| formula | symmetry | case | theory | remark | result |
|---|---|---|---|---|---|
| β-Si3N4 | P63/m | interstitial O, charge -1, spin 1/2, about Cs symmetry, nucleus: N with 3 Si at 1.72 to 1.79 Å, 2.18 Å from the atom with the most spin | HSE06 | this charge is never the stable one | p-orbital spin population in the atom's PAW sphere 0.133 electrons |
| hydroxylated m-ZrO2(-111) with 4.5 bridging OH/nm² | - | MoO2Cl2 adsorbed on a full inhibitor layer of butanal (bound by butanal + H* → C4H9O*; 3.0 per nm²), 1.33 nm² cell | rev-vdW-DF2//r2SCAN+rVV10 | not checked against measurements; it binds more strongly between the inhibitors | E_ads of the molecule (negative = bound) -1.07 eV |
| third transition state in the aqueous cleavage of the Si-O bond of SiF3-OAs(OH)2 (a cluster model of arsenic-doped oxide) by H3PO4 | - | 3 further explicit waters, etchant at 1 mol/L, associative path; at this point: H transfer | ωB97M-V/SMD//B3LYP-D4 | a structure keeps a stray imaginary mode | Si-O WBO (bond to leaving group) 0.47; IAO atomic charge at the Si centre 1.94 e; IAO charge q(O) of the leaving atom -0.84 e |
| wurtzite polymorph of AlN with P substituting for 2.08 of every 100 anions | - | stress-free, Al48PN47 cell | r2SCAN | - | v_L along c at constant D 11.09 km/s |
| amorphous mixed oxide of indium, gallium and zinc in the atomic proportions 1:1:4 | - | O atom (bonded to 1 In and 3 Zn; 2.91 Å from the defect) at interstitial H (charge +1; as a hydroxyl; nearest metals Ga at 2.5 Å, Zn at 2.5 Å, Zn at 2.5 Å, Zn at 2.6 Å and Zn at 2.9 Å) | HSE06 on r2SCAN geometries | such values missed their lab check; a learned potential made the glass | oxygen-17 quadrupolar coupling C_Q 1.58 MHz |
| gas-phase dissociative electron attachment e⁻ + Al(nPr)Cl → AlCl⁻ + nPr | - | - | ωB97M-V//ωB97X-D3(BJ) | not checked against measurements | thermochemical reaction threshold ΔE(0 K) 1.13 eV |
| gaseous C6H6N (SMILES Nc1cc[c]cc1) | - | - | ωB97M-V//ωB97X-D3(BJ) | not checked against measurements | adiabatic electron affinity EA_ad 1.03 eV |
| W(110), with half a layer of O in threefold hollows (2×1) | - | reaction SiMe3(NMe2) → SiMe3* + NMe2* (SiMe3(NMe2) = (dimethylamino)trimethylsilane), 1.13 nm² cell | r2SCAN+rVV10 | this method missed its lab check on barriers | reaction barrier from the adsorbed state 0.66 eV; E_TS − E(separated reactants) -0.20 eV |
| V_O defect in the interface region of a-Al2O3 on a-InGaZn4O7 | - | 6.4 Å into the amorphous InGaZn4O7 from interface 1, total charge +2, reaction: H in the O vacancy + H on a nearby anion → the vacancy + H2 | HISS | one path at one site in one model; the end is hardly a minimum; the products have a lower arrangement; not checked against measurements | activation energy of the reverse reaction 0.02 eV; ΔE_rxn 1.29 eV |
| gaseous ZnCl2 | - | name: zinc dichloride | CCSD(T)//ωB97X-D3(BJ) | not checked against measurements | ionization energy (adiabatic) 11.75 eV; vertical electron affinity EA_v 0.28 eV; adiabatic electron affinity EA_ad 1.02 eV; anion vertical detachment energy 2.33 eV |
| loss of one H atom from adsorbed BHI to the Mo(110) surface, leaving BI* and H* | - | - | optB88-vdW//rev-vdW-DF2 | not checked against measurements | surface reaction energy ΔE, each adsorbate in its own cell -0.06 eV |
| TaC | Fm-3m | randomly placed Cl atoms on C sites, 12.0 per 100 lattice sites, or 24% of the C sites | PBEsol | the lattice partly rebuilt itself on relaxing; a cell changed shape, which a film might not allow; not fully relaxed | crystal density 13.1 g/cm³; volume dilatation referred to a perfect lattice of as many sites (uncertain by no less than 0.5 percentage points) 14.8 % |
| amorphous mixed oxide of indium, gallium and zinc in the atomic proportions 4:2:3 | - | hydroxyl's O at an O vacancy holding two H (charge +2) | r2SCAN ΔSCF | a learned potential made the glass; without the cell's charged background, about 0.2 eV higher per unit of positive charge | average O 1s binding energy shift of 6 sites with respect to the O average in the defect-free film 1.64 eV; XPS binding-energy shift of O 1s from the oxygen average in the defect-free film (lowest value among 6 sites) 1.21 eV; highest O 1s core-level shift among 6 sites, relative to the mean O 1s binding energy of the defect-free film 2.10 eV |
| InGaZnO4 quenched into the amorphous state at 270 K ps⁻¹ | - | In atom (bonded to 5 O; to 6 O without the defect; 3.82 Å from the defect) at interstitial H (charge -1; as a hydroxyl; nearest metals Ga at 2.5 Å, In at 2.7 Å, Zn at 3.0 Å, In at 3.4 Å and In at 3.5 Å) | HSE06 on r2SCAN geometries | such values missed their lab check, which had only other elements; a learned potential made the glass; it may ionize in a larger cell; metals trap two of the electrons, and in HSE06 such forms are almost never as stable as charge +1 | nuclear quadrupole interaction constant C_Q(¹¹⁵In) 211 MHz |
| aqueous [Fe(C6H5N3)(H2O)5]³⁺ | - | octahedral, sextet, ligand bound by 1 ring N, protonated at ring N; ligand, in any protonation state: benzotriazole | ωB97M-V/SMD//B3LYP-D4 with no outer waters | - | IAO partial charge of Fe 2.00 e; intrinsic atomic orbital charge on the benzotriazole ligand 0.22 e; mean net charge per inner-sphere water molecule in the intrinsic atomic orbital basis 0.16 e; intrinsic atomic orbital (IAO) charge of the most positive hydrogen 0.460 e; atomic spin population of iron 4.40 |
| loss of F⁻ from C6F6 on gas-phase electron attachment to leave neutral C6F5 | - | parent molecule: hexafluorobenzene | B2GP-PLYP-D3(BJ)//ωB97X-D3(BJ) | not checked against measurements | thermochemical reaction threshold ΔE(0 K) 1.86 eV |
| c-boron nitride | - | point defect Hf_B | HSE06 | spin-orbit coupling matters here, and is left out; less sure for a partly filled d or f shell; the host's gap may be too narrow; this method missed its lab check | (0/1+) charge transition level above the VBM 5.11 eV; (0/1+) charge transition level below the CBM 0.68 eV |
| surface decomposition of CH3NH2* to CH2NH2* + H* on the Si termination of tetragonal-phase MoSi2(112) | - | - | optB88-vdW//rev-vdW-DF2 | the same calculation in rev-vdW-DF2 missed its lab check; the barrier may be too low, as DFT didn't follow the whole path | transition-state energy relative to the adsorbed reactant 1.67 eV; apparent activation energy relative to the gas-phase reactant 0.42 eV |
| gas-phase reaction Ru(guan)2 → Ru(guan) + guan | - | guan: N,N'-diisopropyl-2-dimethylamidoguanidinato | a collision-limit estimate on ωB97M-V//PBE0-D3(BJ) | not checked against measurements; a ground state's spin is unsure | upper limit of log10 k∞ (k∞ in s⁻¹) at 200 °C -26.3; upper limit of log10 k∞ (k∞ in s⁻¹) at 300 °C -17.9; upper limit of log10 k∞ (k∞ in s⁻¹) at 400 °C -12.0 |
| H/Si(111) | - | reaction SiCl4(g) + H* → SiCl3* + HCl(g) (exchange with a surface group; the two bonds swap partners) at a surface Si atom, 1.15 nm² cell | HSE06-D3(BJ)//r2SCAN+rVV10 | its k-points omit Γ, so the gap may be too wide | calculated thin-slab band gap including surface states before the reaction 1.68 eV; highest occupied level of the slab relative to the vacuum level before the reaction -5.24 eV; E_LUMO of the slab vs. vacuum (before the step) -3.56 eV; calculated transition-state bandgap of the thin slab with surface states included 1.66 eV; calculated thin-slab band gap including surface states after the reaction and removal of any gaseous product 1.68 eV; highest occupied level of the slab relative to the vacuum level after the reaction and removal of any gaseous product -5.58 eV |
| wurtzite AlN | P63mc | Pt on Al's site, charge -3, Pt relaxed off the site, no free-carrier scattering, 1e20 defects/cm³, averaged over directions | r2SCAN + T-matrix and Boltzmann transport | this method missed its lab check on dopants that give free carriers | phonon thermal conductivity at 300 K with the defect's mass mismatch but unchanged force constants 120 W/(m·K) |
| SiClOCH(CH2N(CH3)2)(CH3)* → SiOCH(CH2N(CH3)2)(CH3)* + Cl* on the Ni/Si-terminated NiSi(111) surface | - | - | harmonic transition-state theory on RPBE//rev-vdW-DF2 | - | log10 of the rate constant of the forward reaction in s⁻¹ at 200 °C 6.9; log10 of the rate constant of the forward reaction in s⁻¹ at 300 °C 8.0; log10 of the rate constant of the forward reaction in s⁻¹ at 400 °C 8.7; log10 k_b (s⁻¹ per site, unit coverages) at 300 °C 1.2 |
| gaseous MgCl | - | name: magnesium monochloride | ωB97M-V//ωB97X-D3(BJ) | - | energy of the optimised cation relative to the vertically ionised molecule -0.07 eV; energy change on structural relaxation of the anion after vertical electron attachment -0.12 eV |
| amorphous mixed oxide of indium, gallium and zinc in the atomic proportions 5:1:3 | - | O atom (bonded to 2 In and 2 Zn; 3.66 Å from the defect) at interstitial H (charge +1; as a hydroxyl; nearest metals In at 2.5 Å, In at 2.5 Å, In at 3.0 Å, In at 3.0 Å and In at 3.0 Å) | HSE06 on r2SCAN geometries | such values missed their lab check; a learned potential made the glass | oxygen-17 quadrupolar coupling C_Q 2.51 MHz |
| gaseous AsMe2(nPr) | - | - | PBE0-D3(BJ) | - | molecular dipole moment 0.95 D; highest occupied molecular orbital eigenvalue, ε_HOMO -6.48 eV; calculated H-L gap 6.32 eV; ZPE correction to the electronic energy 441.0 kJ/mol; standard entropy S° at 298 K 407 J/(mol K); harmonic wavenumber of the strongest infrared band 3116 cm-1 |
| monoclinic Al4Mo | Cm | r2SCAN structure, axes c < a < b | HSE06 + Boltzmann transport with a constant mean free path | not checked against measurements | transverse ordinary magnetoresistance Δρ/ρ_0 (three-axis mean, B × mean free path = 100 T·nm) 0.99 %; transverse ordinary magnetoresistance Δρ/ρ_0 (three-axis mean, B × mean free path = 1000 T·nm) 37 %; longitudinal orbital magnetoresistance Δρ/ρ at Bℓ = 100 T nm, averaged over three axes 0.33 %; longitudinal orbital magnetoresistance Δρ/ρ at Bℓ = 1000 T nm, averaged over three axes 11 % |
| reaction Ru(dmbd)* → Ru* + dmbd* on Ru(10-15) | - | dmbd: 2,3-dimethylbutadiene | rev-vdW-DF2 | this method puts whole depositions too far uphill | surface reaction energy ΔE, each adsorbate in its own cell -0.19 eV |
| Hf0.5Zr0.5O2/SiO2 on Si(001) | - | Hf atom (bonded to 5 O at 1.96 to 2.17 Å; 0.7 Å into the amorphous SiO2 from the SiO2/Hf0.5Zr0.5O2 interface nearest the channel's upper face) in a stack | HSE06 ΔSCF | atoms' shifts narrowly missed their lab check; one small model of the interface; a final state kept from drawing electrons into an empty level; the frozen core made Hf's shifts 21% too large in test molecules; includes this model's interface dipole | Hf 4f CLS vs. mean BE inside a-Hf0.5Zr0.5O2 0.76 eV |
| gas-phase dissociative attachment (e + Fe(CO) → CO + Fe⁻) | - | - | CCSD(T)//ωB97X-D3(BJ) | not checked against measurements; a ground state's spin is unsure; the neutral has a lower form | thermochemical reaction threshold ΔE(0 K) 0.15 eV |
| lone copper atom on a free-standing one-layer 1H-MoSe2 membrane with one vacant Se column (two Se atoms missing) | - | - | HSE06+rVV10 on r2SCAN+rVV10 geometries | not checked against measurements | out-of-plane migration barrier through the layer from the landing site 2.32 eV |
| hexagonal OsScGe | P-62m | r2SCAN structure | r2SCAN with spin–orbit coupling + Boltzmann transport with a constant mean free path | the same calculation in r2SCAN missed its lab check; a component's sign depends on the scattering that is assumed; may not be converged; so anisotropic that a polycrystal's value can lie far from the mean; numerically unsure, as it hardly conducts in one direction | low-field ordinary Hall constant at 295 K for a field applied along the a direction (positive if hole-like) -9.18 ×10⁻¹⁰ m³/C; R_H (ordinary, B → 0, B ∥ c, T = 295 K, negative if electron-like) 23.9 ×10⁻¹⁰ m³/C; ordinary ⟨R_H⟩ (295 K, B → 0, orientation average) 1.83 ×10⁻¹⁰ m³/C |
| amorphous TiO2 with 4.1 OH per nm² | - | reaction O-H* + MoO2Cl2 → O-MoOCl2(OH)*, 1.46 nm² cell | optB88-vdW//r2SCAN+rVV10 | not checked against measurements; one patch of a glass that a learned potential made | adsorbed-product state energy with respect to the isolated reactants -1.11 eV |